Simulation summary

bismuth gallium oxide (Bi₂Ga₄O₉) in Pbam, (010) surface plane
functional: r²SCAN
surface energy: 0.8 J m-2